{"formula": "La2Te2S", "sg": "R-3m", "xc": "HSE06+D3", "theoretical minimum direct band gap [eV]": 1.907, "orientationally averaged effective hole mass (harmonic average) [m_0]": 1.147}
{"formula": "zinc-blende SiGe", "sg": "F-43m", "xc": "vdW-DF2", "theoretical minimum direct band gap [eV]": 0.323}